DFT results

According to r²SCAN+SOC, MoLaRa2O6 (space group Fm-3m) (-1% biaxial strain in the (001) plane) has an average volume per atom of 16 Å³/atom.